At the HSE06 level, the Rh interstitial in hexagonal GaN (charge +1, spin 1, about C3v symmetry, nucleus: N with 4 Ga at 1.92 to 2.13 Å and 1 Rh at 2.22 Å, 2.22 Å from the atom with the most spin, mean of 3 alike) shows a N_p↑ − N_p↓ in the atom's PAW sphere of 0.035 electrons.

According to binary-encounter-Bethe (BEB) theory on G0W0 levels//ωB97X-D3(BJ), gaseous Ga(NHMe)3 (name: tris(methylamido)gallium) (remark: not checked against measurements) has an electron-impact TICS at 10 eV of 0.559 Å², an electron-impact TICS at 12 eV of 1.51 Å², an electron-impact TICS at 15 eV of 3.40 Å², an electron-impact TICS at 20 eV of 7.75 Å², an electron-impact TICS at 30 eV of 14.0 Å² and an electron-impact TICS at 50 eV of 19.2 Å².

At the HSE06 level, As substituting for Si complexed with vanadium substituting for Si in 4H-SiC (space group P6₃mc) (4H polytype, charge +1, spin 1/2, on the hexagonal site of Si and the quasi-cubic site of Si, about Cs symmetry, nucleus: V with 4 C at 1.94 to 2.02 Å, part of the defect and with the most spin) (remark: transition-metal guests' couplings missed their lab check; the orbital term is left out, and may be large) shows a principal ⁵¹V hyperfine coupling constant of smallest magnitude of -94.3 MHz, a ⁵¹V principal hyperfine parameter A_ii of intermediate magnitude of 107 MHz, a ⁵¹V HFC tensor eigenvalue with the largest absolute value of -211 MHz and a core-polarization contribution to the isotropic ⁵¹V hyperfine coupling constant of -250 MHz.

At the PBEsol (partly with r2SCAN force constants) + T-matrix and Boltzmann transport level, C on Al's site in α-Al2O3 (space group R-3c) (charge -1, no free-carrier scattering, 1e20 defects/cm³) (remark: the same calculation in r2SCAN missed its lab check on dopants that give free carriers) shows an average phonon-defect relaxation rate 1/τ at 2 THz, mass mismatch only of 0.024 ns⁻¹, an average phonon-defect relaxation rate 1/τ at 3 THz, mass mismatch only of 0.12 ns⁻¹, an average phonon-defect relaxation rate 1/τ at 4 THz, mass mismatch only of 0.40 ns⁻¹, an average phonon-defect relaxation rate 1/τ at 6 THz, mass mismatch only of 2.5 ns⁻¹, an average phonon-defect relaxation rate 1/τ at 8 THz, mass mismatch only of 12 ns⁻¹ and an average phonon-defect relaxation rate 1/τ at 12 THz, mass mismatch only of 20 ns⁻¹.